Simulation summary

## SrCaAsBr [Pmm2, No. 25], at the lattice parameters of SrCaAsI
DFT (PBEsol) results
compression modulus: 15 GPa

## Ti3InN4 [Pm-3m, No. 221]
r2SCAN meta-GGA results
compression modulus: 259 GPa